DFT results

When interstitial Mn in MoP (P-6m2) is calculated with PBEsol on r2SCAN geometries, the atomic magnetic moment of manganese is 0.54 μB.